DFT results

## BiLuO6Sr2 (C2/m), neutral lutetium-on-strontium antisite, 30 atoms/cell
PBEsol results
remark: doubtful: the moment doesn't fit the electron count, so bands are partly filled on this k-mesh
total spin magnetic moment of the cell: 0.526 μ_B
maximum local spin moment: 0.073 μ_B